a-GaZnO (Ga:Zn = 5:1), Ga atom (neighbours O at 1.81, 1.82, 1.84 and 1.92 Å; nearest metal Ga at 2.95 Å; 2.69 Å from the defect) at an O vacancy with two H 3.8 and 4.0 Å away (charge +1; as unbonded H and H on metal; the missing O was bonded to 3 Ga; the metals nearest to the vacant site are Ga at 1.7 Å, Ga at 2.1 Å, Ga at 2.5 Å, Ga at 3.0 Å and Ga at 3.4 Å)
functional: HSE06 on r2SCAN geometries
remark: a learned potential made the glass; this form is never the stable one in HSE06
s-channel spin population in the atom's projector augmented-wave sphere: -0.002 electrons
p component of the local spin magnetization in the PAW sphere: -0.003 electrons
d-projected spin population within the atomic PAW sphere: -0.001 electrons